{"compound": "SrLa2CoO6", "space_group": "Cmc21", "method": "r2SCAN+U", "atomic volume [Å³ per atom]": 16.1}